YGaO3 [C2/c] | HSE06 | cell parameter a 10.11 Å | lattice parameter b 9.532 Å | unit cell dimension c 5.654 Å
PdFeCu3Ni2 [No. 1] | HISS | net magnetic moment μ 0.76 μ_B/atom